Simulation summary

La₄GeP (P4/mmm, tetragonal) | PET-MAD-S 1.6 (machine-learned potential) | bulk modulus B: 55 GPa
Zn2GeSiP4 (I-4) | SevenNet-l3i5 (machine-learned potential) | formation energy: -0.28 eV atom⁻¹
La₂AuZnSi₂ (P-6m2, hexagonal) | PET-OMAD-S (machine-learned potential) | minimum optical phonon frequency ω_min at the Γ point (imaginary modes negative): 51.49 cm⁻¹
Cd₃SSe₂ (P31m, trigonal) | r²SCAN | D_calc: 5.275 g cm⁻³ | average nearest-neighbor distance: 2.592 Å | cell parameter a: 7.413 Å | c: 6.976 Å | mean distance between the cadmium site and the 4 closest atoms: 2.620 Å
Zn₃S₂Te (P6₃mc, hexagonal) | PET-OMAD-S (machine-learned potential) | Hill-averaged shear modulus G_H: 28.31 GPa | Hill-averaged Young's modulus: 73.88 GPa | elastic constant C11: 103.7 GPa | elastic constant C12: 47.24 GPa | elastic constant C13: 35.59 GPa | elastic constant C33: 123.7 GPa
K₄Rb₂Au₄BrCl (I-4m2, tetragonal) | PBEsol+D3 | theoretical bandgap energy: 0.00 eV
Be₄CdS₅ (I-4m2, tetragonal) | TASK (remark: doubtful) | hole effective mass m_h* harmonically averaged over directions: 0.681 m_e
CuAg3In2 (P1) | GGA-PBEsol | V/N: 17.4 Å³ per atom
Sr₂SCl₂ (P-3m1, trigonal) | PET-OMat-S+D3(BJ) (machine-learned potential) | bulk modulus B: 25 GPa
Al4N3As (R-3m) | PET-OMAD-S (machine-learned potential) (remark: without LO-TO splitting) | maximum zone-center phonon frequency (no LO-TO splitting): 745 cm⁻¹
La₂Au₃Ga (Pmm2, orthorhombic), in the unit cell of Sr₂Au₃Ga | GGA-PBEsol (remark: without LO-TO splitting) | maximum zone-center phonon frequency (no LO-TO splitting): 200 cm⁻¹
Na₂AuH₅ (I4mm, tetragonal) | GGA-PBEsol | minimum optical phonon frequency ω_min at the Γ point (imaginary modes negative): 109.8 cm⁻¹ | average high-frequency dielectric constant: 4.405 | directionally averaged long-wavelength refractive index: 2.099 | linear birefringence (e-ray index minus o-ray index): 0.259
Ti₂GeAsTe₂ (P-4m2, tetragonal) | DFT-LDA | electronic density of states near the Fermi level (within about 0.2 eV): 0.395 states/eV per atom
HfZrV₂Sn₂ (Cmcm, orthorhombic) | HSE03 (remark: doubtful: the cell and its end members may not have kept one structure) | mixing energy relative to HfVSn and ZrVSn in the I4/mmm structure: -0.406 meV/atom
MgPb₃SnS₅ (R3m, rhombohedral), -3.6% axial strain along [0001] at fixed cross-section | r²SCAN | strain energy per atom: 9.978 meV/atom | axial stress under uniaxial loading (tensile positive): -3.674 GPa
Ba₂CrO₄ (I4/mmm, tetragonal), in the unit cell of Ba₂MoO₄ | r²SCAN | minimum optical phonon frequency ω_min at the Γ point (imaginary modes negative): -50.30 cm⁻¹